DFT results

With r²SCAN, we obtain for the Σ19 (331)[1-10] symmetric tilt grain boundary in fcc Ir (elongated normal to the grain boundary at 0 K with transverse dimensions constrained, 28-site bicrystal of least width 2.7 Å, boundaries separated by 13 Å, 450 eV plane-wave cutoff, strain based on the clean bicrystal's length, positive values tensile) a normal stress (at 0% strain) of 0.1 GPa, a normal stress (at 3% strain) of 15.0 GPa, a normal stress (at 6% strain) of 26.1 GPa, a normal stress (at 9% strain) of 32.1 GPa and a normal stress (at 12% strain) of 33.7 GPa.

Calculations on Mg substituting for Cu at the Σ5 (210)[001] symmetric tilt grain boundary in fcc Cu (one Mg atom per 0.14 nm² of boundary, pulled along its normal at 0 K with the lateral lattice held, 30-site bicrystal 3.6 Å across at its narrowest with boundaries 12 Å apart, strain counted from the clean bicrystal's length, tension positive) with r²SCAN yield a normal stress (at 0% strain) of -6.3 GPa, a normal stress (at 3% strain) of -0.7 GPa, a normal stress (at 6% strain) of 4.1 GPa, a normal stress (at 9% strain) of 8.2 GPa, a normal stress (at 12% strain) of 11.3 GPa and a normal stress (at 15% strain) of 12.7 GPa.

Calculations on the fcc Al Σ5(210)[001] symmetric tilt grain boundary with substitutional Cd (0.18 nm² of GB area per Cd atom, stretched perpendicular to the GB plane at 0 K, in-plane lattice parameters fixed, bicrystal of 32 sites, 4.0 Å minimum width, GBs 15 Å apart, strain measured from the undoped bicrystal length, tension taken as positive) with r²SCAN yield a normal stress (at 18% strain) of 5.7 GPa.